RPBE + harmonic transition-state theory on rescaled r²SCAN geometries and vibrations run on Ta in P42/mnm, He hopping between interstitial positions, along the fastest diffusion direction, nearly isotropic (remark: not checked against measurements) finished: log10 of the diffusivity in m²/s (100 °C) = -12.6, log10 of the diffusivity in m²/s (400 °C) = -9.8, log10 of the diffusivity in m²/s (800 °C) = -8.5, activation energy of diffusion (Arrhenius slope at 400 °C) = 0.49 eV, log10 of the diffusion prefactor D0 in m²/s (400 °C) = -6.2